DFT results

Crystal; Symmetry; Case; Method; Remark; Result
Mg2Zn6Zr; P6/mmm, hexagonal; -; SevenNet-l3i5 (machine-learned potential); without LO-TO splitting; top zone-centre optical mode 199 cm-1
HgK2SSe3Si; Cm, monoclinic; -; TPSS; -; theoretical minimum direct band gap 1.230 eV
HfSe3; P21/m; +0.75% uniaxial strain along [010]; HISS; -; theoretical minimum direct band gap 1.714 eV
AlO4Ta; Cmmm, orthorhombic; -; DFT-PBEsol; -; "mean clamped-ion dielectric constant 4.667; isotropically averaged refractive index n(λ → ∞) 2.160"
AlLiRh2; Fm-3m, cubic; -; PET-OMat-S (machine-learned potential); -; mean atomic volume 13.0 Å^3/atom
ordered Hg0.4Cd0.6S0.8Se0.2; R3m, rhombohedral; biaxially strained by +2% in the (0001) plane; Stillinger-Weber (force field); -; "strain energy per atom 7.537 meV/atom; mean in-plane stress (negative in compression) 2.304 GPa"
alpha-GeSe; Pnma; -1% uniaxial strain along [010]; r2SCAN+rVV10; -; lowest optical phonon frequency at Γ (imaginary shown as negative) 32.41 cm-1
F3H2P; Cmcm, orthorhombic; -; HSE06+BSE; -; "binding energy of the lowest Q = 0 exciton 3.319 eV; spectral position of the lowest-energy bright exciton 5.232 eV; refractive index at 589 nm including excitonic effects 1.485"
AlV2; I4/mmm, tetragonal; -; DFT-HSE06; -; Debye temperature Θ_D from the average sound velocity 618.7 K
LiSeSbS; Pm; +3% shear strain between [001] and [010]; WC; -; theoretical E_g 0.00 eV
ordered Ga0.4Al0.6N; I4/mmm, tetragonal; -; DFT-r2SCAN; doubtful: the result may have an error that comes from the set-up or the analysis; lowest optical phonon frequency at Γ (imaginary shown as negative) 126.1 cm-1
Hf4RhZn; P4/mmm; -; DFT-PBEsol; -; "elastic stiffness c33 164.3 GPa; elastic stiffness c44 86.16 GPa; Drude ħω_p (rms average over x, y and z) 4.023 eV; in-plane Drude plasma frequency 4.427 eV; unscreened plasma frequency along c 3.058 eV; mean ρ_0 × λ over crystal directions 13.87 10⁻¹⁶ Ω m²"
Ca6GeO8; Fm-3m, cubic; keeping the Sr6GeO8 lattice; DFT-HSE06; -; theoretical minimum direct band gap 3.617 eV
Au4Ba2Cd2LiZn; C222, orthorhombic; -; DFT-HSE06; -; formation enthalpy -0.52 eV per atom
Zr6MoW3; Amm2; -; r2SCAN+D3(BJ); -; mean atomic volume 19.4 Å^3/atom
P2YZr; R-3m, rhombohedral; -; DFT-PBEsol; -; compression modulus 118 GPa
MoN2V; P312, trigonal; -; DFT-HSE06; -; density of electronic states g(E) within roughly 0.4 eV on either side of the Fermi level 0.356 states/eV per atom
Ir5RhSi4; C2/m, monoclinic; biaxially strained by +3.6% in the (001) plane; DFT-HSE06; -; mean atomic volume 14.6 Å^3/atom
AuLaSi2; R-3m, rhombohedral; keeping the LaRhSi2 lattice; DFT-PBEsol; -; "ab-plane ρ × λ 40.20 10⁻¹⁶ Ω m²; ρ × λ parallel to the c axis 52.49 10⁻¹⁶ Ω m²"
ordered In0.4Al0.6P0.8Sb0.2; Cm, monoclinic; -; GW (G0W0@HSE06); -; theoretical minimum direct band gap 2.274 eV
In2LaRh; Cmcm, orthorhombic; -; DFT-HSE06; without LO-TO splitting; top zone-centre optical mode 160 cm-1
Re3Si4; I4/mmm; -; PET-OMat-S (machine-learned potential); -; "elastic stiffness c44 75.59 GPa; Poisson's ratio (Hill) 0.301; polycrystalline P-wave velocity 5.750 km/s; transverse elastic wave velocity in the polycrystal 3.068 km/s; Debye temperature Θ_D from the average sound velocity 430.5 K"
AlPtSr2; R3m, rhombohedral; -; OFR2; -; formation enthalpy -0.67 eV per atom
Na2Pd3Se4; Fmmm, orthorhombic; -; rMS-RPBEl; -; reciprocal of the direction-averaged inverse hole effective mass 0.606 m_0